First-principles data

r2SCAN+rVV10 gives RbGe3As3 (Pnma) a K_0 of 24 GPa. r2SCAN meta-GGA gives Y₅AsSe₄ (#71) a modulus of rigidity of 42 GPa and a Young's modulus of elasticity of 107 GPa.